First-principles data

reaction in water of the HF2⁻ anion with the silicon nitride model compound Si(NH2)3-NHSiH3 to break the Si–N bond, 1 M etchant, 3 more waters treated explicitly, associative channel by ωB97M-V/SMD//B3LYP-D4 (remark: this method missed its lab check; the change with temperature is unreliable; probably overstates the barrier, as another protonated group would leave first; ωB97M-V's Si-N barriers are far below those from measured etch rates) -> largest free energy barrier at 80 °C measured from the reactants or any preceding minimum 65.5 kJ mol⁻¹, log₁₀(k_TST/s⁻¹) per bond (80 °C, [etchant] = 1 M) 3.2
reaction [In(OH)3–NH2]⁻(aq) + HF(aq) (In–N cleavage, cluster model of InN in alkali), 3 additional explicit H₂O, etchant at 1 mol L⁻¹, path starting with binding of the new group at the metal center by ωB97M-V/SMD//B3LYP-D4 (remark: this method missed its lab check; the change with temperature is unreliable; the metal has fewer neighbors than in many solids, so may react far more easily than its film; the metal may hold too few waters; ωB97M-V's barriers on metals are below measured ones) -> largest free energy barrier at 80 °C measured from the reactants or any preceding minimum 39.2 kJ mol⁻¹, log₁₀(k_TST/s⁻¹) per bond (80 °C, [etchant] = 1 M) 7.1
aqueous Sc-O scission with OH⁻ as the etching species (ScF2(H2O)-OSc(OH)2(H2O) cluster for Sc2O3), extra explicit H2O: 3, etchant: 1 mol/L, reaction type: hydrolysis by ωB97M-V/SMD//B3LYP-D4 (remark: this method missed its lab check; the change with temperature is unreliable; the metal has fewer neighbors than in many solids, so may react far more easily than its film; the metal may hold too few waters; ωB97M-V's barriers on metals are below measured ones; forms with a further bridge, which can be much lower, were left out) -> largest free energy barrier at 80 °C measured from the reactants or any preceding minimum 56.7 kJ mol⁻¹, log₁₀(k_TST/s⁻¹) per bond (80 °C, [etchant] = 1 M) 4.5
Zr–N bond scission in ZrF3-NHZr(OH)3 (oxidized Zr nitride surface cluster) by aqueous HF in the presence of H3O⁺, 3 additional explicit water molecules, 1 M preassociated etchant, incoming ligand binds to the metal first by ωB97M-V/SMD//B3LYP-D4 (remark: this method missed its lab check; the change with temperature is unreliable; the metal has fewer neighbors than in many solids, so may react far more easily than its film; the metal may hold too few waters; ωB97M-V's barriers on metals are below measured ones; forms with a further bridge, which can be much lower, were left out) -> largest free energy barrier at 80 °C measured from the reactants or any preceding minimum 62.9 kJ mol⁻¹, lg(k/s⁻¹) per bond from Eyring theory at 80 °C and c(preassociated etchant) = 1 mol/L 3.6